1. monoclinic HfO2 in P21/c, S on O's site next to a vacancy of O, on the O site with 3 Hf neighbours at a mean 2.08 Å and the O site with 3 Hf neighbours at a mean 2.08 Å, net spin 0 μB at charge +2 and 1 μB at charge +1, in a metastable form at charge +1: DD-r²SCAN (remark: it has rearranged away from the named sites; the host also self-traps holes; such values missed their lab check) vertical emission energy if radiative (hole capture at charge +1) 3.56 eV, vertical photoionization energy (hole release from charge +2) 5.84 eV
2. 4H-SiC in P63mc, vacancy of Si next to interstitial F, on the hexagonal site of Si, net spin 0 μB at charge +1 and 1 μB at charge 0: DD-r²SCAN (remark: the same atoms are lower as another defect; the spin is unsure; such values missed their lab check) vertical emission energy if radiative (electron capture at charge +1) 2.82 eV, vertical photoionization energy (hole release from charge +1) 0.68 eV
3. monoclinic zirconium dioxide in P21/c, Pt dopant on a Zr site, spin magnetic moments of 1 and 0 μB in charge states -1 and -2, respectively, metastable in charge state -2: DD-r²SCAN (remark: one charge is never the lowest (negative U); such values missed their lab check) vertical emission energy if radiative (electron capture at charge -1) 0.59 eV, vertical photoionization energy (electron release from charge -2) 3.04 eV
4. silicon-I, complex formed by C in an interstitial position and a substitutional Pt atom, spin magnetic moments of 1 and 0 μB in charge states +1 and 0, respectively, metastable in charge state 0: DFT (r2SCAN) (remark: the same atoms are lower as another defect; a lower electronic state was found; such energies were too low in their lab check) vertical emission energy if radiative (electron capture at charge +1) 0.51 eV, vertical photoionization energy (electron release from charge 0) 0.64 eV, vertical emission energy if radiative (hole capture at charge 0) 0.14 eV, vertical photoionization energy (hole release from charge +1) 0.27 eV
5. alpha-aluminum oxide in R-3c, Zn dopant on an Al site, total magnetic moment 1 μB for q = 0 and 0 μB for q = -1: hybrid DFT (HSE06) (remark: such energies were too low in their lab check) vertical emission energy if radiative (electron capture at charge 0) 6.19 eV, vertical photoionization energy (electron release from charge -1) 7.87 eV, vertical emission energy if radiative (hole capture at charge -1) 0.24 eV, vertical photoionization energy (hole release from charge 0) 1.92 eV